- In5NAs2Sb2 (R3m, #160): MACE-MPA-0 (machine-learned potential) elastic stiffness constant C44 12.89 GPa, Poisson's ratio (Voigt–Reuss–Hill average) 0.383, theoretical Vickers hardness (Hv, empirical model) 1.860 GPa, longitudinal wave speed cL in a polycrystal 3.415 km s⁻¹, aggregate shear-wave velocity VS 1.486 km s⁻¹, elastic Debye temperature θD 162.2 K